[r²SCAN+rVV10] polar orthorhombic (Pca21) HfO2 with Ca on 3.12% of the cation sites and W on 3.12% of the cation sites, zero stress, one Hf30CaWO64 SQS supercell, coherent switching path through the t-phase (remark: not checked against measurements; probably an upper bound): energy barrier to polarisation reversal, ΔE_b = 68.1 meV per formula unit
[r²SCAN+rVV10] wurtzite AlN with 8.33% Ca and 8.33% Zr on the cation sublattice, biaxially strained (-3%) (0001) film, single Al40Ca4Zr4N48 SQS, coherent polarization reversal through the layered hexagonal phase (remark: not checked against measurements): energy barrier to polarisation reversal, ΔE_b = 582.2 meV per formula unit, end-point energy difference of the switching path (final minus initial) at fixed dopant arrangement = 19.0 meV per formula unit, switched charge density along c divided by two (P_s) = 138.4 μC/cm2